First-principles data

amorphous In-Ga-Zn oxide (In:Ga:Zn = 2:2:1), O atom (of a hydroxyl; neighbours Ga at 1.99 Å (which has 4 O), In at 2.24 Å (6 O), In at 2.25 Å (6 O); H at 0.988 Å; 0.99 Å from the defect) at interstitial H (charge +1; as a hydroxyl; nearest metals In at 2.6 Å, Ga at 2.6 Å, In at 2.7 Å, Ga at 2.7 Å and Ga at 3.0 Å) by DFT (r2SCAN) (remark: not checked against measurements; a learned potential made the glass; without the cell's charged background, about 0.2 eV higher per unit of positive charge; with the core hole its sign may differ) => initial-state chemical shift of the O 1s binding energy from its mean in the defect-free film 1.67 eV, initial-state ΔBE(O 1s) vs. the same atom without the defect 1.90 eV
bare, unpassivated NiSi(010) (space group No. 62, Pnma setting, b shortest), surface Ni atom (bonded to 4 Si, and to C and Zn of the adsorbate; 0.2 Å above the adsorbate-free surface's top heavy atom) beside reacted ZnEt2 (split into C2H5Zn (on Ni and Si) and C2H5 (on Si)), coverage 0.44 × 10¹⁴ cm⁻² by PBEsol ΔSCF on r2SCAN+rVV10 geometries (remark: its lab check passed, but had no case like this; the thin slab distorts; the surface is metastable, as it has a lower form; other products may be lower) => binding energy offset of the nickel 2p3/2 photoemission peak from the substrate's own peak -0.76 eV
aqueous cleavage of the Si-O bond of Si(CH3)-O at a corner of the cage Si4O6, whose other corners bear H (a cluster model of a low-k organosilicate) by HF, extra explicit waters: 3, etchant: 1 M, mechanism: associative by r2SCAN-D4/SMD//B3LYP-D4 (remark: this method missed its lab check; in ωB97M-V/SMD it lies below a neighboring minimum, so is no barrier from that side) => ΔG(TS2, Si–O cleavage + 2 H transfers) vs. separated reactants at 25 °C 39.1 kJ/mol
clean m-HfO<sub>2</sub>(001), etch step NF3(g) → F (on 2 Hf) + NF2 (on 1 Hf) (NF3 breaking its N-F bond), 1.06 nm² surface cell by r2SCAN+rVV10 (remark: the surface is metastable, as it has a lower form) => change in zero-point energy from the adsorbed state to the transition state -0.03 eV, ΔZPE of the transition state relative to the separated reactants -0.01 eV, zero-point energy change upon adsorption prior to reaction 0.02 eV, zero-point energy correction to the reaction energy, from separated reactants to product -0.01 eV
gas-phase reaction TiCp(OMe)3 + HF → TiF(OMe)3 + CpH by PBE0-D3(BJ) (remark: not checked against measurements) => heat of reaction at 298 K (ΔH, negative if exothermic) -45.4 kJ/mol, reaction entropy at 298 K and 1 bar 45 J/(mol K)
bond scission of adsorbed CH<sub>3</sub>C that gives CH<sub>2</sub>C* and H* on rhodium (111) by rev-vdW-DF2 (remark: not checked against measurements) => reaction energy for separately adsorbed reactants and products 0.23 eV
densified SiO<sub>2</sub> glass, one Ne atom, single-cell bottleneck in a ring containing 8 silicon and 8 oxygen atoms, center-to-nearest-atom distance 1.85 Å in the pristine glass, closest approach 2.28 Å between Ne and O, evaluated at the transition state by r2SCAN+rVV10 (remark: the glass is a bond-switching model) => net Bader charge of the neon atom -0.04 e, maximum atomic displacement of the glass 0.45 Å, glass deformation energy E<sub>def</sub> 0.35 eV
single Ru adatom on monolayer h-BN, without surface reaction by DFT-PBEsol (remark: the same calculation in r2SCAN+rVV10 missed its lab check) => adsorption energy relative to the isolated gas-phase atom (positive = exothermic) 1.62 eV
O vacancy near the interface of SiO<sub>2</sub> on the polar faces of GaN, 0.7 Å into the amorphous SiO2 from interface 1, the Ga face, (0001), of GaN against SiO2, total charge +2, reaction: H in the O vacancy + H on a nearby anion → the vacancy + H2 by r2SCAN + harmonic transition-state theory (remark: one path at one site in one model; the reactants have a lower arrangement; only H's modes are counted; no tunnelling; not checked against measurements) => hydrogen/deuterium rate ratio of the forward reaction at 125 °C 3.9, hydrogen/deuterium rate ratio of the forward reaction at 400 °C 2.4
gas-phase dissociation Ni(OMe) → Ni + OCH3 by PBE0-D3(BJ)//ωB97X-D3(BJ) (remark: not checked against measurements) => bond strength (BDE, 0 K) 2.56 eV
bridged organosilica glass (SiCOH) with 25% CH<sub>2</sub> and 75% O bridges (simulated as Si<sub>32</sub>C<sub>16</sub>O<sub>48</sub>H<sub>32</sub>), reaction Si-O + H2 → Si-H + H-O of one molecule with one Si-O bond, at one Si–O–Si linkage of 162°, 1.62 Å breaking bond selected for a low-energy final state, target Si bonded to 4 O, leaving O to 2 Si by PBE0-D3(BJ) on r2SCAN+rVV10 geometries (remark: barely checked against measurements; the glass is a bond-switching model; probably about 0.2 eV too low, to judge by coupled cluster on molecules) => transition state energy E<sub>TS</sub> (referenced to the free gas and pristine glass) 2.35 eV, ΔE‡ relative to the molecule's lowest minimum beside the bond 2.45 eV
Ge–H bond scission by OH⁻(aq) in the Ge(GeH<sub>3</sub>)(OH)<sub>2</sub>-H cluster model of germanium, extra explicit waters: 3, etchant: 1 M, mechanism: associative by r2SCAN-D4/SMD//B3LYP-D4 (remark: this method missed its lab check; the change with temperature is unreliable; ωB97M-V's barriers for Ge and SiGe are far above those from measured etch rates) => log10(k<sub>Eyring</sub>/s⁻¹) per bond at 80 °C with 1 mol/L etchant -1.4
the reaction AlF* + H* → Al* + HF* on Al-terminated RuAl(100) by RPBE//rev-vdW-DF2 (remark: this method puts whole depositions too far uphill) => reaction energy for separately adsorbed reactants and products 1.74 eV
adsorbed CH<sub>3</sub> on the clean (001) surface of C54-TiSi<sub>2</sub>, undissociated, 0.64 molecules/nm² by r2SCAN+rVV10 (remark: the thin slab distorts; the surface is metastable, as it has a lower form) => distortion energy of the surface on adsorption 0.19 eV, adsorbate distortion energy 0.50 eV, E<sub>int</sub> between the deformed adsorbate and surface -2.89 eV, ΔE<sub>c</sub>,nl on adsorption (nonlocal dispersion term) -0.14 eV, ΔZPE of adsorption 0.15 eV, largest harmonic wavenumber of the adsorbed species 3083 cm-1
wz-AlN:B,Gd with 4.17% B and 4.17% Gd as percentages of all cation sites, stress-free, Al<sub>44</sub>B<sub>2</sub>Gd<sub>2</sub>N<sub>48</sub> SQS supercell, one configuration by DFT (LDA) (remark: the same calculation in r2SCAN+rVV10 missed its lab check) => electromechanical coupling factor kt² 7.8 %
SiCl<sub>2</sub>/Mo(110) adsorption system by RPBE//rev-vdW-DF2 (remark: the same calculation in rev-vdW-DF2 missed its lab check on binding energies) => ΔG<sub>ads</sub> (harmonic approximation, 200 °C, 10 Pa) -0.82 eV, ΔG<sub>ads</sub> (harmonic approximation, 300 °C, 10 Pa) -0.57 eV, ΔG<sub>ads</sub> (harmonic approximation, 400 °C, 10 Pa) -0.31 eV
orthorhombic Pca2_1 Hf<sub>0.5</sub>Zr<sub>0.5</sub>O<sub>2</sub> with Al and Ce on 6.25% and 3.12% of the cation sites and compensating V_O on 1.56% of the O sites, zero pressure, single Zr<sub>15</sub>Hf<sub>14</sub>Al<sub>2</sub>CeO<sub>63</sub> SQS realization, uniform (no nucleation or domain walls) switching through the tetragonal phase by r2SCAN+rVV10 (remark: the tetragonal structure is distorted) => volume per cation site at the transition state 33.66 Å^3, calculated bandgap energy (at the transition state) 2.2 eV
fluorite-type CoSi<sub>2</sub> (Fm-3m, #225), P<sub>Si</sub>–V<sub>Si</sub> complex, at the energy minimum of the migration path by DFT-PBEsol (remark: not checked against measurements) => relaxation volume ΔV<sub>rel</sub> -6.6 Å^3
gas-phase reaction W(CO)5(PMe3) → W(CO)4(PMe3) + CO by CCSD(T)//PBE0-D3(BJ) => bond dissociation enthalpy at 298 K 186.4 kJ/mol
gaseous SnI3, name: tin triiodide by B2GP-PLYP-D3(BJ)//ωB97X-D3(BJ) (remark: not checked against measurements) => first vertical ionization energy 8.14 eV, AIE 7.64 eV, electron affinity E(optimized neutral) − E(optimized anion) 3.87 eV
Ga-Zn-O in the amorphous phase (Ga:Zn at. ratio 1:1), O atom (bonded to 3 Zn; 2.93 Å from the defect) at an O vacancy holding one H (charge +1; as H on metal; the missing O was bonded to 1 Ga and 3 Zn; nearest metals Zn at 1.7 Å, Zn at 1.8 Å, Zn at 2.6 Å, Ga at 3.2 Å and Ga at 3.2 Å) by LAK on r2SCAN geometries (remark: such values missed their lab check; a learned potential made the glass; includes a lasting rearrangement of the glass) => ¹⁷O NMR quadrupolar coupling parameter C_Q 4.12 MHz
reduced-density amorphous InGaZnO<sub>4</sub> (ρ = 5.24 g cm⁻³), O atom (bonded to 1 In and 2 Ga; 2.52 Å from the defect) at an O vacancy holding one H (charge -1; as H on metal; the missing O was bonded to 2 Ga and 1 Zn; nearest metals Ga at 1.4 Å, Ga at 1.4 Å, Zn at 1.9 Å, Ga at 3.8 Å and In at 3.8 Å) by HSE06 on r2SCAN geometries (remark: such values missed their lab check; a learned potential made the glass; metals trap two of the electrons, and in HSE06 such forms are almost never as stable as charge +1) => ¹⁷O NMR quadrupolar coupling parameter C_Q 5.16 MHz
an isolated pair of neutral In and Ir atoms, lowest electronic state found, relative to the separate atoms by scalar-relativistic Hartree-Fock (remark: not checked against measurements) => interatomic potential at 0.9 Å 467.5 eV, interatomic potential at 1 Å 296.7 eV
O<sub>2</sub> interstitial in amorphous In-Zn oxide with a cation ratio of In:Zn = 5:1, at a site beside a void where it rests at charge 0 as a triplet O2 molecule, with O bonded to In at 2.64 Å, and O bonded to In at 2.47 Å by HSE06 (relaxed in HSE06) (remark: a learned potential made the glass; not checked against measurements, and a related check on crystals missed; one site in one model) => charge-state transition level (0/-) under the CBM 0.66 eV